Relaxed structures from a DFT study of an N vacancy near the interface of Si3N4 on GaN(1-100)

They can include metastable forms and reference structures, such as a clean host or a free molecule. Learned potentials proposed many of the starting structures, and made any amorphous part.

A periodic cell (Ga80H18N149Si50, charge -1), relaxed in r2SCAN:
297
Lattice="12.7344 0 0 0 10.3688 0 -0.7444 -0.0573 24.4299" pbc="T T T"
Ga 4.654 2.145 0.435
Ga 7.782 2.561 0.432
Ga 10.924 2.44 0.536
N 4.505 4.363 0.542
N 1.457 9.643 0.645
N 7.676 4.571 0.692
N 1.241 4.661 0.693
N 10.864 9.68 0.697
N 10.812 4.458 0.75
N 4.91 9.536 0.782
Ga 1.488 2.579 0.949
Ga 1.292 7.725 0.912
Ga 4.575 7.674 0.923
Ga 10.836 7.724 0.94
Ga 7.71 7.672 0.953
N 7.832 9.606 0.966
N 9.322 1.939 1.542
Ga 12.564 10.343 1.526
Ga 3.266 0.121 1.551
N 6.292 1.935 1.561
N 12.454 1.912 1.591
Ga 2.916 5.129 1.58
Ga 9.382 0.005 1.738
Ga 6.067 5.052 1.673
Ga 9.257 5.118 1.737
Ga 12.417 5.173 1.706
N 2.917 7.085 1.746
Ga 6.283 -0.001 1.776
N 6.12 6.99 1.841
N 9.282 7.054 1.878
N 12.417 7.126 1.854
Ga 2.764 2.608 3.258
Ga 6.108 2.546 3.422
Ga 9.285 2.548 3.439
N 2.974 9.735 3.41
N 12.506 9.727 3.431
Ga 12.453 2.543 3.456
N 6.095 4.485 3.513
N 12.456 4.503 3.524
N 2.931 4.571 3.466
Ga 2.925 7.766 3.538
N 9.275 4.487 3.55
Ga 6.112 7.735 3.603
Ga 9.292 7.745 3.642
Ga 12.461 7.778 3.622
N 6.153 9.7 3.58
N 9.341 9.708 3.557
N 4.455 1.958 4.298
Ga 1.373 -0.003 4.351
Ga 4.516 0.009 4.396
N 1.297 1.934 4.426
N 7.701 1.927 4.405
N 10.868 1.929 4.412
Ga 7.68 5.145 4.448
Ga 1.34 5.17 4.407
Ga 4.5 5.16 4.416
Ga 10.945 10.353 4.425
Ga 10.877 5.146 4.462
N 1.339 7.128 4.479
N 4.505 7.12 4.484
N 7.694 7.097 4.527
N 10.882 7.101 4.537
Ga 7.74 10.349 4.463
Ga 1.341 2.573 6.243
Ga 4.505 2.579 6.179
N 1.358 9.713 6.217
N 4.519 9.729 6.243
Ga 7.707 2.57 6.252
Ga 10.894 2.56 6.263
N 1.348 4.529 6.262
N 4.522 4.529 6.263
N 7.695 4.518 6.289
N 10.882 4.511 6.303
Ga 10.884 7.747 6.342
Ga 1.345 7.759 6.295
Ga 4.518 7.771 6.296
Ga 7.697 7.751 6.333
N 7.729 9.705 6.284
N 10.93 9.704 6.269
Ga 6.117 -0.002 7.142
Ga 2.928 -0.006 7.158
N 2.941 1.948 7.175
N 9.301 1.929 7.196
N 12.494 1.928 7.206
N 6.098 1.952 7.171
Ga 9.282 5.147 7.22
Ga 12.492 5.147 7.195
Ga 2.94 5.167 7.192
Ga 6.105 5.164 7.207
N 2.932 7.122 7.217
N 6.099 7.121 7.237
N 9.283 7.1 7.248
N 12.49 7.102 7.22
Ga -0.211 10.345 7.177
Ga 9.328 10.344 7.167
Ga 2.961 2.594 9.015
Ga 6.127 2.6 9.034
Ga 9.316 2.56 9.043
N -0.232 4.497 9.037
N 2.963 4.543 9.047
Ga -0.26 7.736 9.038
Ga 2.934 7.768 9.034
N -0.199 9.691 9.021
N 2.941 9.723 9
N 6.128 9.736 8.962
N 9.324 9.687 8.983
Ga -0.219 2.545 9.051
N 6.122 4.543 9.053
N 9.271 4.508 9.066
Ga 9.265 7.733 9.073
Ga 6.11 7.778 9.062
Ga 4.546 0.042 9.86
Ga 7.731 -0.01 9.86
Ga 10.89 5.104 9.947
N 1.335 7.103 9.945
N 10.873 7.056 9.94
Ga 10.917 10.298 9.901
N 1.399 1.919 9.988
N 10.92 1.884 9.972
N 4.53 2.001 9.999
N 7.726 1.954 9.984
Ga 1.359 5.142 9.957
Ga 4.554 5.185 10.005
Ga 7.685 5.162 10.034
N 4.514 7.137 9.978
N 7.671 7.114 10.034
Ga 1.38 10.334 9.984
N 7.741 9.694 11.632
N 4.599 9.789 11.635
Ga 1.284 7.744 11.748
N 10.934 9.595 11.684
Ga 1.446 2.534 11.829
Ga 10.959 2.467 11.823
Ga 7.778 2.605 11.845
N 10.889 4.41 11.755
N 1.393 4.48 11.784
Ga 10.822 7.653 11.76
Ga 4.473 7.83 11.777
Ga 4.549 2.682 11.859
N 4.593 4.629 11.877
N 7.644 4.557 11.902
Ga 7.636 7.769 11.888
N 1.419 9.701 11.851
Ga 6.209 0.058 12.539
N 6.156 1.979 12.643
N -0.312 6.973 12.642
Ga 9.344 10.156 12.609
N -0.108 1.861 12.75
Ga -0.247 4.971 12.709
N 2.841 7.113 12.709
Ga -0.243 10.256 12.744
Ga 3.124 -0.025 12.761
N 9.366 1.746 12.783
Ga 9.318 4.968 12.786
Ga 2.929 5.177 12.765
N 9.26 6.951 12.765
N 5.988 7.379 12.932
N 3.022 1.937 12.975
Ga 6.106 5.307 13.038
H 6.148 2.16 13.649
N 3.833 9.181 14.143
H 11.957 9.894 14.131
Si 2.661 7.996 14.235
N 8.959 9.211 14.199
Si -0.302 7.434 14.311
N 9.302 3.895 14.372
N -0.301 4.053 14.353
N 3.158 4.354 14.417
Si 9.272 7.554 14.443
Si 5.445 8.565 14.359
N 6.362 9.982 14.368
Si 9.572 2.202 14.503
Si -0.107 2.389 14.46
Si 2.904 2.667 14.649
N 1.05 8.467 14.629
N 6.013 5.002 14.987
N 10.874 7.526 14.972
N 11.16 1.788 15.121
Si 7.87 10.053 15.178
N 1.399 2.141 15.399
N 0.285 6.303 15.436
H 11.163 0.869 15.55
Si 4.469 4.428 15.526
N 8.424 6.329 15.492
N 8.577 1.241 15.62
N 2.875 7.159 15.694
N 4.261 2.657 15.809
N 5.569 7.58 15.753
Si 9.189 4.692 15.861
Si -0.351 4.832 15.855
Si 6.761 6.312 16.03
H 10.929 7.303 15.959
Si 1.275 7.458 16.111
H 7.337 3.524 16.474
N 10.787 4.86 16.521
N 7.691 9.044 16.533
Si 4.191 7.12 16.699
H 6.715 8.817 16.691
N 2.24 0.098 16.901
N 8.268 3.565 16.888
N 4.26 5.375 16.989
Si 1.63 1.744 17.148
H 1.595 4.869 17.117
N 0.656 4.5 17.233
Si 8.668 1.885 17.296
Si 4.431 2.236 17.475
H 9.932 9.755 17.524
N 0.83 8.018 17.604
N 6.62 6.248 17.886
Si 8.563 9.455 17.922
Si 1.062 9.722 17.883
N 4.813 0.588 18.005
N 12.065 9.937 17.965
Si 10.89 5.335 18.137
N 3.85 8.098 18.091
Si 3.452 9.845 18.107
N 2.858 2.496 18.165
N 5.639 3.289 18.218
N 7.772 0.654 18.287
N 0.248 1.992 18.274
N 10.117 2.112 18.277
Si 5.373 5.088 18.252
N 10.961 7.026 18.338
Si 12.127 8.209 18.524
Si 11.512 1.04 18.72
Si 0.391 3.692 18.726
H 2.328 6.21 18.901
N 8.502 8.063 18.932
Si 6.241 0.257 19.003
N 9.358 5.132 18.985
N 11.599 4.207 19.247
Si 6.901 7.49 19.256
N 2.124 9.882 19.259
Si 9.988 3.514 19.422
Si 9.575 6.838 19.404
Si 3.427 7.008 19.438
N 6.08 8.985 19.39
N 4.762 5.842 19.71
Si 5.834 2.762 19.888
Si 2.771 2.87 19.901
N 1.576 4.153 19.914
H 7.551 4.341 19.88
N -0.087 8.405 20.126
H 5.393 8.917 20.138
N 11.062 0.461 20.372
N 6.058 1.158 20.471
N 4.351 3.246 20.482
N 7.005 3.816 20.566
Si 1.538 8.998 20.578
N 2.859 7.859 20.84
N 9.497 2.832 20.946
H -0.571 3.276 20.996
N 10.024 6.886 21.016
N 6.948 7.17 20.971
N 2.183 1.857 21.132
Si 4.767 4.781 21.113
H 7.124 6.213 21.243
H 10.722 6.166 21.23
Si 11.917 9.538 21.207
Si 1.722 4.984 21.461
H 2.93 1.335 21.584
Si 10.651 1.702 21.584
N -0.586 2.485 21.631
Si 8.051 3.215 21.873
N 3.328 5.153 21.863
N 0.724 9.878 21.857
Si 5.943 0.95 22.249
Si 1.001 2.343 22.286
N 1.137 6.414 22.324
Si 9.831 7.821 22.395
Si 6.989 8.214 22.415
H 11.559 3.908 22.476
Si 2.606 7.438 22.523
N 8.549 9.008 22.628
N 11.017 9.057 22.552
N 5.796 9.514 22.584
N 1.19 3.967 22.689
N 5.556 4.8 22.689
N 11.427 4.862 22.833
N 7.15 2.065 22.878
N 8.438 4.593 22.851
N 2.701 9.156 23.127
N 4.486 1.157 23.215
N 10.143 1.308 23.206
Si 0.297 5.237 23.43
Si 4.021 5.192 23.439
Si 9.852 10.008 23.398
Si 6.968 5.297 23.518
Si 4.262 9.822 23.483
Si 1.266 10.128 23.457
Si 9.938 5.154 23.581
N 6.902 6.995 23.63
N 1.137 1.463 23.737
N 3.701 6.831 23.685
N 9.902 6.817 23.741
H 0.018 6.897 24.062
H 7.019 9.81 24.413

A periodic cell (Ga80H18N149Si50, charge +2, net moment 1 μB), relaxed in r2SCAN:
297
Lattice="12.7344 0 0 0 10.3688 0 -0.7444 -0.0573 24.4299" pbc="T T T"
Ga 4.977 2.556 0.163
Ga 7.854 2.592 0.44
Ga 10.938 2.439 0.526
N 4.557 4.456 0.487
N 1.418 9.617 0.628
Ga 1.434 2.524 0.744
N 1.292 4.552 0.714
N 7.691 4.6 0.696
N 10.832 9.68 0.704
N 10.826 4.45 0.751
Ga 1.269 7.686 0.928
Ga 10.827 7.716 0.941
Ga 4.531 7.782 0.938
N 4.694 9.756 0.854
Ga 7.707 7.716 0.963
N 7.75 9.656 0.979
N 9.34 1.938 1.548
N 6.234 2.002 1.53
Ga 12.515 10.315 1.542
N 12.519 1.901 1.575
Ga 2.939 5.125 1.583
Ga 2.987 0.012 1.7
Ga 9.343 -0.003 1.745
Ga 6.113 5.143 1.689
Ga 9.278 5.133 1.746
Ga 12.431 5.131 1.708
Ga 6.204 0.06 1.794
N 2.909 7.075 1.752
N 6.084 7.075 1.827
N 9.27 7.069 1.879
N 12.41 7.089 1.853
Ga 2.921 2.48 3.384
Ga 6.139 2.572 3.433
N 2.948 4.458 3.417
N 12.503 9.696 3.43
Ga 9.312 2.548 3.453
Ga 12.48 2.525 3.461
N 6.108 4.504 3.496
N 9.287 4.485 3.548
N 12.468 4.473 3.519
N 2.95 9.671 3.499
Ga 2.918 7.708 3.579
Ga 6.109 7.74 3.621
Ga 12.46 7.739 3.63
N 6.143 9.707 3.577
N 9.333 9.701 3.556
Ga 9.293 7.74 3.652
N 1.345 1.903 4.395
N 4.533 1.914 4.351
N 7.717 1.922 4.388
N 10.898 1.907 4.4
Ga 1.35 5.109 4.405
Ga 4.51 5.123 4.421
Ga 1.341 10.322 4.404
Ga 4.533 10.331 4.444
Ga 10.937 10.329 4.432
Ga 7.698 5.144 4.462
Ga 10.888 5.128 4.469
N 1.336 7.068 4.482
N 4.505 7.08 4.488
N 7.691 7.092 4.523
N 10.882 7.082 4.535
Ga 7.739 10.342 4.469
Ga 1.36 2.543 6.249
Ga 4.535 2.552 6.234
N 1.352 9.676 6.239
Ga 10.91 2.538 6.265
Ga 7.721 2.551 6.257
N 1.363 4.492 6.254
N 4.53 4.499 6.258
N 7.703 4.497 6.285
N 10.893 4.486 6.298
Ga 1.344 7.717 6.307
Ga 4.521 7.732 6.314
Ga 7.702 7.734 6.339
Ga 10.888 7.723 6.347
N 4.526 9.69 6.265
N 7.732 9.688 6.28
N 10.933 9.68 6.267
N 2.954 1.913 7.177
N 6.123 1.923 7.186
N 9.315 1.906 7.189
N 12.511 1.9 7.193
Ga 2.947 5.136 7.199
Ga 6.116 5.14 7.211
Ga 9.292 5.124 7.221
Ga 12.501 5.119 7.195
N 2.933 7.089 7.22
N 6.106 7.094 7.237
N 9.286 7.077 7.242
N 12.491 7.073 7.221
Ga -0.215 10.316 7.194
Ga 2.931 10.327 7.174
Ga 6.129 10.338 7.159
Ga 9.334 10.322 7.168
Ga -0.208 2.524 9.049
Ga 9.326 2.537 9.043
Ga 2.968 2.569 9.025
Ga 6.141 2.574 9.049
N -0.224 4.474 9.032
N 2.969 4.516 9.046
Ga -0.256 7.712 9.041
Ga 2.934 7.74 9.04
N -0.196 9.667 9.031
N 2.945 9.695 9.008
N 6.137 9.707 8.973
N 9.334 9.663 8.98
N 6.128 4.516 9.05
N 9.279 4.483 9.062
Ga 9.272 7.71 9.067
Ga 6.113 7.751 9.062
Ga 4.549 0.018 9.859
Ga 10.897 5.082 9.941
N 10.874 7.035 9.938
N 1.336 7.082 9.948
Ga 7.745 10.334 9.855
Ga 10.923 10.28 9.901
N 1.405 1.9 9.989
N 7.74 1.925 9.991
N 10.93 1.865 9.969
N 4.54 1.975 10.003
Ga 1.365 5.122 9.956
Ga 7.693 5.132 10.027
Ga 4.561 5.157 10.004
N 4.518 7.109 9.974
N 7.678 7.084 10.027
Ga 1.386 10.316 9.988
N 7.756 9.661 11.633
N 4.605 9.762 11.636
Ga 10.822 7.641 11.748
Ga 1.286 7.735 11.745
N 10.939 9.582 11.694
Ga 1.453 2.528 11.827
Ga 10.973 2.459 11.817
Ga 7.782 2.583 11.847
N 10.896 4.4 11.754
N 1.397 4.474 11.784
Ga 4.469 7.805 11.764
Ga 4.552 2.661 11.862
N 7.647 4.532 11.898
N 4.598 4.607 11.877
Ga 7.631 7.731 11.863
N 1.426 9.691 11.855
Ga 6.215 0.039 12.502
N 6.161 1.95 12.65
N -0.325 6.979 12.648
Ga 9.352 10.161 12.58
Ga -0.24 4.974 12.707
N 2.843 7.109 12.71
Ga -0.227 10.268 12.741
N 9.374 1.73 12.792
N -0.101 1.869 12.753
Ga 9.321 4.931 12.775
Ga 2.935 5.167 12.761
N 9.262 6.923 12.773
Ga 3.132 10.329 12.763
N 5.992 7.347 12.922
N 3.028 1.921 12.976
Ga 6.11 5.269 13.032
H 6.152 2.139 13.654
H 11.973 9.926 14.131
Si 2.67 7.992 14.235
N 3.869 9.163 14.154
N 8.896 9.179 14.195
Si -0.315 7.508 14.288
Si 5.461 8.49 14.326
N 6.444 9.89 14.317
N 9.295 3.879 14.375
N -0.29 4.074 14.357
N 3.163 4.347 14.412
Si 9.24 7.479 14.436
Si 9.59 2.194 14.507
Si -0.097 2.406 14.462
Si 2.911 2.66 14.643
N 1.063 8.486 14.623
N 10.841 7.756 14.946
N 6.023 4.981 14.985
N 11.173 1.8 15.13
Si 7.869 10.072 15.247
N 1.402 2.156 15.396
N 0.167 6.372 15.445
Si 4.473 4.415 15.518
N 8.421 6.313 15.496
H 11.195 0.898 15.591
N 8.607 1.222 15.644
N 2.845 7.125 15.685
N 5.573 7.558 15.75
N 4.277 2.646 15.797
Si 9.182 4.666 15.868
Si -0.375 4.856 15.851
Si 6.75 6.28 16.036
H 10.899 7.787 15.963
Si 1.25 7.466 16.102
H 7.321 3.503 16.469
N 10.769 4.856 16.521
N 7.69 9.057 16.575
Si 4.175 7.11 16.683
H 6.734 8.727 16.681
N 2.234 0.116 16.886
N 8.249 3.552 16.89
N 4.262 5.369 16.979
Si 1.627 1.764 17.138
H 1.598 4.89 17.092
N 0.65 4.546 17.223
Si 8.667 1.891 17.33
Si 4.432 2.242 17.464
N 0.812 8.035 17.593
H 9.915 9.762 17.589
N 6.625 6.245 17.884
Si 1.049 9.738 17.859
N 4.801 0.598 18.007
Si 8.544 9.465 17.979
N 12.054 9.959 17.953
N 2.861 2.524 18.143
Si 10.875 5.359 18.128
N 3.84 8.107 18.064
Si 3.439 9.854 18.088
N 5.63 3.293 18.228
Si 5.375 5.092 18.241
N 7.759 0.67 18.319
N 0.247 2.023 18.265
N 10.116 2.131 18.289
N 10.924 7.054 18.321
Si 12.106 8.225 18.507
Si 11.517 1.064 18.715
Si 0.388 3.727 18.713
H 2.33 6.211 18.883
Si 6.217 0.268 19.011
N 9.347 5.141 18.983
N 8.466 8.069 18.97
N 11.599 4.24 19.246
N 2.106 9.889 19.24
Si 6.861 7.495 19.276
Si 9.994 3.538 19.427
Si 9.553 6.847 19.404
Si 3.422 7.025 19.41
N 6.048 8.998 19.405
N 4.776 5.877 19.691
Si 5.816 2.784 19.898
Si 2.776 2.898 19.864
N 1.583 4.179 19.914
H 7.542 4.35 19.874
N -0.115 8.401 20.112
H 5.326 8.928 20.119
N 11.061 0.479 20.372
N 6.031 1.177 20.484
N 4.336 3.291 20.502
Si 1.509 8.993 20.541
N 6.997 3.835 20.571
N 2.844 7.879 20.812
N 2.163 1.835 21.038
N 9.505 2.851 20.955
H -0.57 3.283 20.999
N 10.001 6.891 21.019
N 6.897 7.204 21.004
Si 4.788 4.829 21.095
H 10.72 6.189 21.221
Si 11.889 9.535 21.192
H 7.12 6.258 21.28
H 2.851 1.189 21.404
Si 1.753 5.007 21.452
Si 10.654 1.713 21.584
N -0.579 2.5 21.647
N 3.359 5.279 21.85
N 0.703 9.863 21.835
Si 8.058 3.241 21.867
Si 5.95 0.983 22.244
Si 1.035 2.334 22.217
N 1.156 6.415 22.347
Si 9.805 7.829 22.396
Si 6.953 8.251 22.438
H 11.585 3.888 22.495
Si 2.63 7.453 22.487
N 8.524 9.028 22.644
N 10.996 9.066 22.55
N 1.26 3.949 22.675
N 5.577 4.837 22.685
N 5.755 9.578 22.659
N 7.15 2.095 22.888
N 8.453 4.608 22.857
N 11.464 4.842 22.864
N 2.699 9.188 23.102
N 4.463 1.256 23.194
N 10.152 1.318 23.215
Si 0.338 5.208 23.427
Si 4.075 5.328 23.407
Si 9.835 10.017 23.398
Si 1.25 10.094 23.417
Si 6.997 5.331 23.522
Si 4.192 9.93 23.509
Si 9.963 5.157 23.579
N 6.895 7.025 23.65
N 1.209 1.431 23.669
N 9.905 6.819 23.739
N 3.746 6.948 23.69
H 0.027 6.772 24.113
H 6.962 9.857 24.422

A periodic cell (Ga80H18N149Si50, charge +3), relaxed in r2SCAN:
297
Lattice="12.7344 0 0 0 10.3688 0 -0.7444 -0.0573 24.4299" pbc="T T T"
Ga 4.982 2.552 0.174
Ga 7.857 2.592 0.449
Ga 10.943 2.443 0.54
N 4.556 4.453 0.49
N 1.414 9.615 0.621
N 1.296 4.548 0.707
N 10.829 4.453 0.75
N 7.692 4.601 0.697
N 10.833 9.681 0.703
Ga 1.454 2.511 0.774
N 4.699 9.753 0.85
Ga 1.265 7.687 0.934
Ga 10.824 7.719 0.947
Ga 4.538 7.777 0.932
Ga 7.709 7.718 0.966
N 7.753 9.657 0.977
N 9.343 1.939 1.549
N 6.237 1.999 1.532
N 12.522 1.901 1.578
Ga 2.939 5.125 1.59
Ga 12.512 10.316 1.551
Ga 2.99 0.004 1.701
Ga 6.117 5.142 1.697
Ga 12.433 5.129 1.714
N 2.911 7.077 1.739
Ga 9.344 -0.002 1.751
Ga 6.208 0.058 1.799
Ga 9.279 5.134 1.753
N 6.085 7.074 1.822
N 9.269 7.07 1.879
N 12.411 7.089 1.85
Ga 2.919 2.491 3.405
Ga 6.141 2.572 3.441
N 2.948 4.463 3.418
N 12.503 9.696 3.43
Ga 9.312 2.548 3.461
Ga 12.479 2.525 3.469
N 6.108 4.503 3.498
N 9.287 4.484 3.549
N 12.469 4.473 3.519
N 2.95 9.673 3.495
Ga 2.92 7.708 3.577
Ga 6.11 7.741 3.623
Ga 12.459 7.739 3.633
N 6.144 9.706 3.576
N 9.333 9.701 3.557
Ga 9.293 7.741 3.657
N 4.532 1.914 4.35
N 1.345 1.903 4.396
N 7.716 1.921 4.389
N 10.898 1.907 4.402
Ga 1.348 5.112 4.411
Ga 4.512 5.126 4.426
Ga 1.341 10.321 4.407
Ga 4.534 10.331 4.447
Ga 10.937 10.328 4.437
Ga 7.699 5.144 4.467
Ga 10.888 5.129 4.474
N 1.338 7.07 4.478
N 4.505 7.082 4.484
N 7.69 7.092 4.522
N 10.883 7.081 4.534
Ga 7.739 10.341 4.474
Ga 4.536 2.553 6.239
N 1.353 9.676 6.238
Ga 1.359 2.543 6.255
Ga 10.909 2.538 6.27
Ga 7.721 2.551 6.262
N 1.363 4.493 6.254
N 4.53 4.5 6.258
N 7.702 4.497 6.286
N 10.892 4.486 6.299
Ga 1.345 7.718 6.307
Ga 4.521 7.732 6.315
Ga 7.701 7.734 6.341
Ga 10.888 7.723 6.349
N 4.526 9.69 6.265
N 7.731 9.688 6.281
N 10.932 9.68 6.268
N 2.954 1.913 7.178
N 6.123 1.923 7.187
N 9.314 1.906 7.189
N 12.511 1.9 7.194
Ga 2.948 5.137 7.201
Ga 6.116 5.141 7.214
Ga 9.292 5.125 7.224
Ga 12.5 5.12 7.197
N 2.934 7.089 7.218
N 6.106 7.095 7.238
N 9.286 7.077 7.242
N 12.492 7.073 7.219
Ga -0.215 10.315 7.195
Ga 2.931 10.328 7.176
Ga 6.129 10.338 7.162
Ga 9.333 10.322 7.171
Ga -0.208 2.524 9.049
Ga 9.325 2.538 9.043
Ga 2.968 2.569 9.026
Ga 6.141 2.575 9.05
N -0.224 4.474 9.033
N 2.97 4.516 9.047
Ga -0.256 7.713 9.039
Ga 2.935 7.741 9.038
N -0.197 9.667 9.031
N 2.945 9.696 9.008
N 6.137 9.708 8.976
N 9.331 9.664 8.982
N 6.128 4.517 9.052
N 9.278 4.484 9.063
Ga 9.271 7.711 9.068
Ga 6.114 7.752 9.064
Ga 4.548 0.019 9.861
Ga 10.896 5.084 9.939
N 10.874 7.036 9.937
N 1.337 7.081 9.945
Ga 7.744 10.335 9.859
Ga 10.921 10.281 9.901
N 1.404 1.9 9.988
N 7.74 1.927 9.992
N 10.929 1.865 9.968
N 4.539 1.975 10.003
Ga 1.365 5.122 9.953
Ga 7.692 5.136 10.027
Ga 4.561 5.159 10.003
N 4.518 7.11 9.975
N 7.678 7.087 10.032
Ga 1.385 10.316 9.986
N 7.753 9.667 11.641
N 4.601 9.763 11.64
Ga 10.822 7.645 11.744
Ga 1.288 7.736 11.738
N 10.936 9.585 11.693
Ga 1.452 2.528 11.823
Ga 10.97 2.46 11.812
Ga 7.78 2.586 11.845
N 10.894 4.401 11.753
N 1.397 4.474 11.784
Ga 4.47 7.806 11.762
Ga 4.553 2.663 11.858
N 7.647 4.536 11.9
N 4.598 4.61 11.878
Ga 7.632 7.737 11.867
N 1.425 9.691 11.856
Ga 6.21 0.044 12.506
N -0.323 6.98 12.645
Ga 9.352 10.159 12.592
N 6.16 1.955 12.65
Ga -0.241 4.975 12.698
N 2.841 7.109 12.712
Ga -0.231 10.267 12.734
N 9.374 1.734 12.793
N -0.103 1.867 12.75
Ga 9.321 4.94 12.77
Ga 2.935 5.167 12.758
N 9.265 6.93 12.776
Ga 3.127 10.331 12.76
N 5.99 7.353 12.929
N 3.028 1.923 12.974
Ga 6.111 5.271 13.027
H 6.149 2.144 13.655
H 11.974 9.92 14.128
Si 2.666 7.99 14.233
N 3.86 9.164 14.159
N 8.903 9.185 14.204
Si -0.31 7.507 14.281
Si 5.455 8.495 14.327
N 6.416 9.908 14.33
N 9.298 3.888 14.375
N -0.29 4.072 14.352
N 3.162 4.35 14.414
Si 9.247 7.5 14.435
Si 9.592 2.201 14.5
Si -0.099 2.402 14.454
Si 2.913 2.66 14.633
N 1.061 8.486 14.633
N 6.024 4.983 14.989
N 10.856 7.724 14.96
N 11.172 1.804 15.133
Si 7.862 10.069 15.225
N 1.403 2.154 15.391
N 0.175 6.365 15.44
Si 4.474 4.416 15.516
N 8.423 6.327 15.505
H 11.191 0.885 15.56
N 8.603 1.227 15.64
N 2.842 7.122 15.688
N 4.28 2.645 15.792
Si -0.378 4.849 15.844
N 5.571 7.562 15.755
Si 9.184 4.683 15.861
Si 6.749 6.282 16.03
H 10.911 7.771 15.976
Si 1.249 7.467 16.104
H 7.32 3.509 16.464
N 10.77 4.857 16.521
N 7.673 9.078 16.576
Si 4.175 7.105 16.683
H 6.722 8.726 16.671
N 2.235 0.11 16.889
N 8.249 3.553 16.884
N 4.259 5.366 16.984
Si 1.628 1.76 17.121
H 1.598 4.883 17.082
N 0.649 4.544 17.217
Si 8.667 1.886 17.318
Si 4.436 2.239 17.453
N 0.811 8.028 17.599
H 9.918 9.758 17.578
N 6.621 6.245 17.89
Si 1.05 9.733 17.86
N 4.803 0.598 18.006
Si 8.547 9.463 17.97
N 12.055 9.953 17.963
N 2.86 2.519 18.131
Si 10.876 5.357 18.126
N 3.843 8.102 18.069
Si 3.443 9.851 18.087
N 5.636 3.291 18.226
Si 5.373 5.093 18.244
N 7.762 0.67 18.313
N 0.247 2.019 18.26
N 10.111 2.123 18.292
N 10.926 7.049 18.328
Si 12.107 8.219 18.513
Si 11.52 1.063 18.709
Si 0.383 3.724 18.698
H 2.327 6.213 18.892
Si 6.218 0.263 19.006
N 9.344 5.136 18.979
N 8.467 8.067 18.962
N 11.597 4.234 19.245
N 2.11 9.883 19.242
Si 6.861 7.492 19.268
Si 9.99 3.535 19.426
Si 9.551 6.845 19.404
Si 3.428 7.022 19.414
N 6.045 8.994 19.397
N 4.769 5.867 19.705
Si 2.779 2.898 19.84
Si 5.829 2.772 19.889
N 1.582 4.178 19.899
H 7.533 4.363 19.885
N -0.114 8.394 20.122
H 5.347 8.929 20.136
N 11.075 0.49 20.378
N 6.046 1.171 20.481
N 4.338 3.274 20.48
Si 1.512 8.989 20.541
N 6.99 3.837 20.575
N 2.844 7.866 20.82
N 2.184 1.842 21.042
N 9.503 2.854 20.956
H -0.55 3.26 20.956
N 9.996 6.89 21.018
N 6.902 7.21 20.998
Si 4.795 4.804 21.099
H 10.715 6.189 21.223
Si 11.893 9.533 21.198
H 7.07 6.256 21.283
H 2.895 1.23 21.426
Si 1.741 5.007 21.434
Si 10.644 1.716 21.591
N -0.563 2.482 21.611
N 0.709 9.87 21.834
Si 8.054 3.243 21.873
N 3.348 5.181 21.868
Si 5.955 0.984 22.246
Si 1.038 2.319 22.216
N 1.186 6.409 22.361
Si 9.799 7.83 22.395
Si 6.956 8.256 22.437
H 11.569 3.923 22.455
Si 2.628 7.491 22.505
N 10.996 9.063 22.549
N 1.198 3.951 22.64
N 8.525 9.034 22.638
N 5.579 4.842 22.685
N 5.756 9.58 22.656
N 11.453 4.859 22.85
N 7.152 2.096 22.89
N 8.451 4.611 22.856
N 2.7 9.2 23.103
N 4.463 1.262 23.189
N 10.16 1.321 23.217
Si 0.322 5.219 23.443
Si 4.074 5.315 23.413
Si 9.838 10.02 23.403
Si 1.248 10.102 23.423
Si 6.999 5.332 23.526
Si 4.2 9.938 23.513
Si 9.954 5.16 23.584
N 6.897 7.028 23.647
N 1.21 1.437 23.67
N 9.898 6.823 23.741
N 3.748 6.941 23.672
H 0 6.75 24.12
H 6.968 9.862 24.422
